Computed values

chalcopyrite ZnSiP2 [I-42d], Ni substituting for Zn, 1 in 8 by LDA (remark: doubtful: the moment doesn't fit the electron count, so bands are partly filled on this k-mesh) → total magnetic moment per cell 1.33 Bohr magnetons, highest spin magnetic moment among all atomic sites 0.533 Bohr magnetons
1T-SnSe2 [P-3m1], cobalt incorporated on the tin sublattice (Co(Sn)), 1 of 9 replaced by PBEsol (remark: doubtful) → total magnetic moment per cell 0.000 Bohr magnetons, highest spin magnetic moment among all atomic sites 0.000 Bohr magnetons
NbMoS3Se [Cm], Bi substituting for Se (next to 3 Mo), 1 in 6 by LDA (remark: doubtful) → total magnetic moment per cell 0.001 Bohr magnetons
Ta2AlC MAX phase [P63/mmc], Fe substituting for Al, 1 in 8 by MS1 (remark: doubtful) → total magnetic moment per cell 3.138 Bohr magnetons
rhombohedral Al6C3N2 [R-3m], platinum incorporated on the aluminum sublattice (Pt(Al)) (next to 1 C and 3 N), 1 of 24 replaced by HSE06 (remark: doubtful) → total magnetic moment per cell 0.500 Bohr magnetons, highest spin magnetic moment among all atomic sites 0.250 Bohr magnetons
cubic TaRuFeAl [F-43m], neutral aluminum antisite on the iron site (Al(Fe)), simulation box of 32 atoms by r²SCAN+rVV10 (remark: doubtful: the moment doesn't fit the electron count, so bands are partly filled on this k-mesh) → total magnetic moment per cell 0.778 Bohr magnetons, highest spin magnetic moment among all atomic sites 0.368 Bohr magnetons
cubic MgFe2 [Fd-3m], neutral vacant iron site (Va(Fe)), simulation box of 24 atoms by PBEsol (remark: doubtful) → total magnetic moment per cell 23.34 Bohr magnetons
AlB4P3As2 [R3m], Ge substituting for P (site 1 of 3), 1 in 12 by RS-DDH (remark: doubtful) → total magnetic moment per cell 0.000 Bohr magnetons, highest spin magnetic moment among all atomic sites 0.000 Bohr magnetons
monoclinic In2Ga3PSb4 [Cm], neutral vacant indium site (Va(In)) (site 1 of 2), simulation box of 30 atoms by SCAN+rVV10 (remark: doubtful) → total magnetic moment per cell 0.333 Bohr magnetons, highest spin magnetic moment among all atomic sites 0.044 Bohr magnetons
tetragonal Nb2Co2GaBi [I-42d], neutral niobium antisite on the gallium site (Nb(Ga)), simulation box of 24 atoms by vdW-DF (remark: doubtful: the moment doesn't fit the electron count, so bands are partly filled on this k-mesh) → total magnetic moment per cell 1.358 Bohr magnetons, highest spin magnetic moment among all atomic sites 0.421 Bohr magnetons
tetragonal Ca6RuO8 [I4/mmm], neutral ruthenium antisite on the calcium site (Ru(Ca)), simulation box of 30 atoms by HSE06 → total magnetic moment per cell 4 Bohr magnetons, highest spin magnetic moment among all atomic sites 1.361 Bohr magnetons
monoclinic SrBiO2Br [P2_1/m], titanium incorporated on the bismuth sublattice (Ti(Bi)), 1 of 6 replaced by r2SCAN → total magnetic moment per cell 1 Bohr magnetons, highest spin magnetic moment among all atomic sites 0.526 Bohr magnetons
tetragonal LaVO4 [I41/amd], H substituting for O, 12.5% H by TASK → total magnetic moment per cell 0.999 Bohr magnetons, highest spin magnetic moment among all atomic sites 1.023 Bohr magnetons
tetragonal MgLa2SiO6 [I4/m], lithium incorporated on the magnesium sublattice (Li(Mg)), 1 of 4 replaced by HSE06 (remark: doubtful) → total magnetic moment per cell 0.253 Bohr magnetons, highest spin magnetic moment among all atomic sites 0.018 Bohr magnetons
rhombohedral RhFeNi2O6 [R3], neutral nickel antisite on the rhodium site (Ni(Rh)), simulation box of 40 atoms by PBEsol (remark: doubtful) → total magnetic moment per cell 7 Bohr magnetons, highest spin magnetic moment among all atomic sites 1.419 Bohr magnetons
tetragonal YScIn2N4 [P4mm], mercury incorporated on the indium sublattice (Hg(In)) (site 1 of 2), 1 of 8 replaced by SCAN+rVV10 (remark: doubtful: the moment doesn't fit the electron count, so bands are partly filled on this k-mesh) → total magnetic moment per cell 0.875 Bohr magnetons, highest spin magnetic moment among all atomic sites 0.140 Bohr magnetons
tetragonal Hf3ZrO8 [I-42m], neutral vacant hafnium site (Va(Hf)) (site 1 of 2), simulation box of 24 atoms by LDA → total magnetic moment per cell 4 Bohr magnetons, highest spin magnetic moment among all atomic sites 0.664 Bohr magnetons
orthorhombic Rb2MnSe2 [Ibam], cobalt incorporated on the manganese sublattice (Co(Mn)), 1 of 6 replaced by BEEF-vdW (remark: not the ground state) → total magnetic moment per cell 28 Bohr magnetons, highest spin magnetic moment among all atomic sites 4.267 Bohr magnetons
orthorhombic C3N [Cmmm], neutral vacant nitrogen site (Va(N)), simulation box of 32 atoms by rev-vdW-DF2 → total magnetic moment per cell 2.994 Bohr magnetons
Mg2CdZn2O5 [I-4m2], Li substituting for Cd, 1 in 5 by PBEsol+D3 (remark: doubtful) → total magnetic moment per cell 0.489 Bohr magnetons, highest spin magnetic moment among all atomic sites 0.062 Bohr magnetons
monoclinic Ge5Si3 [Pm], manganese incorporated on the silicon sublattice (Mn(Si)) (site 2 of 3), 1 of 24 replaced by PBEsol (remark: doubtful: the moment doesn't fit the electron count, so bands are partly filled on this k-mesh) → total magnetic moment per cell 3.5 Bohr magnetons, highest spin magnetic moment among all atomic sites 3.300 Bohr magnetons
tetragonal Cd2Hg2ZnS5 [I-4m2], arsenic incorporated on the sulfur sublattice (As(S)) (next to 2 Hg and 2 Zn), dopant: As, 20% by PBEsol (remark: doubtful) → total magnetic moment per cell 0.100 Bohr magnetons, highest spin magnetic moment among all atomic sites 0.041 Bohr magnetons
rhombohedral Sr3Sc4O9 [R3], tin incorporated on the scandium sublattice (Sn(Sc)) (site 2 of 4), 1 of 8 replaced by r2SCAN (remark: doubtful: the moment doesn't fit the electron count, so bands are partly filled on this k-mesh) → total magnetic moment per cell 0.875 Bohr magnetons, highest spin magnetic moment among all atomic sites 0.161 Bohr magnetons
orthorhombic BaCa2ZnSe4 [Cmcm], neutral vacant selenium site (Va(Se)) (next to 4 Ca), simulation box of 32 atoms by EV93 (remark: doubtful: the moment doesn't fit the electron count, so bands are partly filled on this k-mesh) → total magnetic moment per cell 0.917 Bohr magnetons, highest spin magnetic moment among all atomic sites 0.023 Bohr magnetons
tetragonal GaAl2N3 [I-4m2], neutral gallium antisite on the nitrogen site (Ga(N)) (next to 2 Al and 2 Ga), simulation box of 54 atoms by r2SCAN → total magnetic moment per cell 2 Bohr magnetons
tetragonal In2Se5 [I4/m], neutral vacant selenium site (Va(Se)) (4-fold site), simulation box of 28 atoms by PBEsol (remark: doubtful: the moment doesn't fit the electron count, so bands are partly filled on this k-mesh) → total magnetic moment per cell 0.811 Bohr magnetons, highest spin magnetic moment among all atomic sites 0.080 Bohr magnetons
Na2AgCl3 [I4/mmm], neutral Na vacancy, 30-atom cell by PBEsol (remark: doubtful) → total magnetic moment per cell 0.165 Bohr magnetons, highest spin magnetic moment among all atomic sites 0.016 Bohr magnetons
orthorhombic NaCaVO4 [Cmcm], tungsten incorporated on the vanadium sublattice (W(V)), 1 of 4 replaced by r2SCAN → total magnetic moment per cell 1 Bohr magnetons, highest spin magnetic moment among all atomic sites 0.282 Bohr magnetons
monoclinic Ga2Se3, copper incorporated on the gallium sublattice (Cu(Ga)) (site 2 of 2), 1 of 12 replaced by r²SCAN+rVV10 (remark: doubtful) → total magnetic moment per cell 0.111 Bohr magnetons, highest spin magnetic moment among all atomic sites 0.110 Bohr magnetons
Ga4Al3N3P4 [Cm], S substituting for N (next to 4 Al), 1 in 9 by PBEsol (remark: doubtful) → total magnetic moment per cell 0.145 Bohr magnetons, highest spin magnetic moment among all atomic sites 0.009 Bohr magnetons
MgGeP2 [I-42d], Zr substituting for Mg, 1 in 10 by PBEsol → total magnetic moment per cell 2 Bohr magnetons, highest spin magnetic moment among all atomic sites 0.586 Bohr magnetons
trigonal CaTlSbCl6 [P312], neutral vacant chlorine site (Va(Cl)), simulation box of 27 atoms by PBEsol → total magnetic moment per cell 0.999 Bohr magnetons, highest spin magnetic moment among all atomic sites 0.319 Bohr magnetons